Computed values

We ran DD-RSH-CAM on beryllium monosulfide (space group #136) and found that its calculated smallest valence-to-conduction band gap at the same k-point is 5.575 eV.
We ran r²SCAN on ordered Mg0.5Hg0.25Zn0.25Se (space group #25) and found that its ε_s is 10.3.
When Co3Si (space group #194) (+1% biaxial strain in the (10-10) plane) is calculated with PET-MAD-S 1.6 (machine-learned potential), the cell volume per atom is 10.2 A^3/atom.
We ran PBEsol on Pb2ScLiO6 (space group #146) (-0.8% uniaxial strain along [11-20]) (remark: doubtful) and found that its average high-frequency dielectric constant is 6.273 and its orientationally averaged refractive index in the long-wavelength limit is 2.505.
When AlB3SbAs3 (space group #6) is calculated with LDA, the harmonic mean of the directional hole effective masses is 0.275 m₀.
We ran MACE-MPA-0 (machine-learned potential) on SnPd2Nb (space group #225) and found that its ΔH_f is -0.28 eV atom⁻¹.
When CaLiP (space group #187) is calculated with RPA@r2SCAN, the ΔH_f is -1.00 eV atom⁻¹.
We ran MACE-MPA-0 (machine-learned potential) on TaPt5 (space group C2/m) (-3% biaxial strain in the (001) plane) and found that its min. optical phonon freq. at Γ (imag. as negative) is 93.81 cm^-1.
We ran GFN1-xTB (tight binding) on ordered AlSb0.25P0.75 (space group #38) and found that its cell volume per atom is 22.1 A^3/atom.
When Pt8IrCo (space group #83) is calculated with HSEsol, the electronic DOS in a window of about ±0.4 eV centered on the Fermi energy is 0.734 states/eV per atom, the spin polarisation of the electronic states near the Fermi level is -12.44 % and the maximum spin magnetic moment on a single atom is 2.493 μ_B.
We ran PBEsol+DMFT on SnNbS2Se2 (space group #187) and found that its maximum dynamically screened moment of a d shell in the paramagnetic state is 0.273 μ_B, its largest unscreened (instantaneous) d-shell local moment is 1.700 μ_B and its quasiparticle mass enhancement is 1.156.
When SiSn (space group Pnnm) is calculated with r²SCAN, the G_VRH is 42.19 GPa, the polycrystalline Young's modulus (Hill) is 103.8 GPa, the Poisson's ratio from the Hill-averaged bulk and shear moduli is 0.230, the estimated Vickers hardness (empirical correlation) is 6.371 GPa and the polycrystalline longitudinal sound velocity is 5.159 km s⁻¹.
When Ru3WSi4 (space group #146) (+2.25% shear strain between [11-20] and [1-100]) is calculated with r²SCAN, the min. optical phonon freq. at Γ (imag. as negative) is 137.3 cm^-1.
When Zn2LaBaGe2 (space group #164) (on the lattice of BaLaZn2Si2) is calculated with HSE03, the electronic DOS in a window of about ±0.2 eV centered on the Fermi energy is 0.485 states/eV per atom.
We ran PBEsol on AlAgNaF6 (space group #5) and found that its cell volume per atom is 13.5 A^3/atom.
We ran r2SCAN+SOC on GaIn2BP3Sb (space group #38) and found that its harmonic mean of the directional hole effective masses is 0.158 m₀ and its mixing energy relative to In3BP3Sb and Ga3BP3Sb in the Amm2 structure is 33.48 meV atom⁻¹.
We ran vdW-DF3-opt2 on InAgC4N4 (space group #215) and found that its calculated band-gap energy is 4.05 eV.
When Ba4PIBr4 (space group #8) is calculated with HSE06 (remark: doubtful: it includes the strain energy of another functional's geometry), the mixing energy relative to Ba4PI5 and Ba4PBr5 in the C2/m structure is 4.835 meV atom⁻¹.
We ran PET-OMat-S (machine-learned potential) on SnGa2ZnAs4 (space group #121) and found that its bulk modulus is 55 GPa.
We ran LDA (VWN) on PbAu5 (space group #155) and found that its electronic DOS in a window of about ±0.2 eV centered on the Fermi energy is 0.285 states/eV per atom.
When ordered Cd0.625Hg0.125Zn0.25S (space group #156) is calculated with PBEsol, the C13 is 46.91 GPa, the C33 is 111.6 GPa, the C44 is 16.38 GPa, the Poisson's ratio from the Hill-averaged bulk and shear moduli is 0.363, the polycrystalline longitudinal sound velocity is 4.177 km s⁻¹ and the aggregate shear-wave velocity V_S is 1.935 km s⁻¹.
We ran BEEF-vdW on Fe3N2 (space group #139) (+1.5% uniaxial strain along [100], other dimensions held) (remark: not the ground state) and found that its electronic DOS in a window of about ±0.4 eV centered on the Fermi energy is 1.103 states/eV per atom, its maximum spin magnetic moment on a single atom is 2.556 μ_B, its ΔE vs. the undeformed cell is 1.569 meV atom⁻¹ and its uniaxial tensile stress (negative in compression) is 3.533 GPa.
When ordered AgBr0.5I0.75Cl0.75 (space group #8) is calculated with TPSS, the calculated band-gap energy is 0.00 eV.
When Mg2BeHgZn2Te6 (space group C2) is calculated with r²SCAN, the ε_s is 10.6.
We ran GW (G₀W₀@r2SCAN) on Al2PSb (space group R3m) (at 3 GPa) and found that its calculated band-gap energy is 0.85 eV.
We ran PBEsol on Mg2Ni5CoC2 (space group #139) and found that its density is 6.610 g cm⁻³, its avg. NN distance r_NN is 2.031 Å, its a is 5.352 Å, its cell parameter along the c axis is 7.456 Å, its avg. distance from Co to its 2 NNs is 1.851 Å and its avg. distance from Ni to its 2 NNs is 1.889 Å.
When RhTi (space group #10) is calculated with PET-OMat-S (machine-learned potential), the min. optical phonon freq. at Γ (imag. as negative) is 74.37 cm^-1.
We ran PET-OMAD-S (machine-learned potential) on AgAl3 (space group Pmmm) (remark: without LO-TO splitting) and found that its highest-frequency Γ mode without LO–TO splitting is 291 cm^-1.
When Mg5ZnTe6 (space group P-31m) (-1% uniaxial strain along [0001]) is calculated with HISS+SOC, the calculated band-gap energy is 0.49 eV.
When AlNaSe2 (space group #166) is calculated with r²SCAN, the electron effective mass m* is 0.37 m₀.
When ordered CdS0.6Se0.2Te0.2 (space group #160) is calculated with r²SCAN (remark: doubtful: the gap is so narrow that the bands may be inverted), the harmonic mean of the directional hole effective masses is 0.272 m₀.
We ran r²SCAN on Lu2CuAl3 (space group Cm) and found that its density is 7.197 g cm⁻³, its avg. NN distance r_NN is 2.680 Å, its a is 10.14 Å, its lattice parameter b is 4.387 Å, its cell parameter along the c axis is 6.871 Å and its lattice parameter β (conventional cell) is 131.7 deg.